Calculated properties

## CaMnF₆ (#225)
OFR2 results
remark: doubtful
mh* (harmonic average over directions): 5.518 m₀

## RbLiAg₂Se₂ (#12)
r2SCAN+D3(BJ)-ATM results
mh* (harmonic average over directions): 0.655 m₀

## SnGe₄Te₅ (#8), [100] axis strained uniaxially by -1%
GGA-PBEsol results
remark: doubtful: the gap is so narrow that the bands may be inverted
mh* (harmonic average over directions): 0.084 m₀

## ZnBi₂O₄ (#12)
HSE results
remark: doubtful
mh* (harmonic average over directions): 2.048 m₀

## C₇H₇NO₂S₄ (#14), under 1 GPa
r2SCAN+D4 results
remark: doubtful
mh* (harmonic average over directions): 4.621 m₀

## Sr₂CaZr₃O₉ (#6)
GGA-PBEsol results
remark: doubtful
mh* (harmonic average over directions): 3.063 m₀

## Ca3Nb2O8 (R-3m)
LDA results
remark: doubtful
mh* (harmonic average over directions): 1.884 m₀

## AsSe₂ (#5)
rev-vdW-DF2 results
remark: doubtful: it relaxed to a cell whose proportions differ from the given one's by over 8%
mh* (harmonic average over directions): 0.201 m₀

## KZnCoH₆ (#149), under 10 GPa
r²SCAN results
mh* (harmonic average over directions): 1.145 m₀

## rutile SnO2 (P42/mnm), -0.75% biaxial strain in the (100) plane
LDA results
mh* (harmonic average over directions): 1.397 m₀
energy difference ΔE with respect to the unstrained lattice: 0.899 meV/atom
mean biaxial stress (tension positive): -1.655 GPa

## ilmenite-type calcium stannate, under +0.75% shear between [0001] and [1-100]
LMBJ results
remark: doubtful
mh* (harmonic average over directions): 2.628 m₀

## Rb₂TlCl₅ (#107)
TM results
mh* (harmonic average over directions): 1.883 m₀
median optical excitation energy: 8.324 eV